{"compound": "Pca2_1 ZrO2 (111) slab in vacuum (8 cation layers)", "system": "polar axis along c, 4 H2O adsorbed on each surface and 1 H⁺ transferred from the positive to the negative surface per 46 Å² cell", "method": "one-shot HSE06 on r²SCAN+rVV10 orbitals and geometries", "remark": "not checked against measurements; some molecules are loosely bound and turn easily; sensitive to the arrangement of H; the k-mesh can miss a band edge", "ionization energy (IE) of the surface toward which the polarization points [eV]": 7.06, "ionization energy of the negative polar surface [eV]": 6.10, "electron affinity (positive polarization face) [eV]": 1.47, "E_vac − E_CBM at the negative polar face [eV]": 0.51, "calculated energy band gap (counting any surface states) [eV]": 5.6}
{"compound": "Pca2_1 HfO2 (011) slab in vacuum (8 cation layers)", "system": "polar direction c, 3 O → 2 N exchanges at a density of 1 per 37 Å² on each side", "method": "r²SCAN+rVV10", "remark": "the same calculation in HSE06 missed its lab check; the k-mesh can miss a band edge", "IE from the bulk valence band edge (P⁺ face) [eV]": 5.82, "bulk-referenced IP on the negative side of the polarization [eV]": 6.98}
{"compound": "freestanding (011)-oriented monoclinic Hf0.5Zr0.5O2 (P21/c) thin film with a thickness of 8 cation layers", "system": "alternating Hf/Zr planes, optimized in-plane lattice constants, areas from the as-cut cell, no adsorbates", "method": "HSE06 on r²SCAN+rVV10 geometries", "remark": "not checked against measurements; the k-mesh can miss a band edge", "IP (average of both sides) [eV]": 7.07, "depth of the conduction band minimum below the vacuum level, averaged over both faces [eV]": 1.73, "calculated energy band gap (counting any surface states) [eV]": 5.3}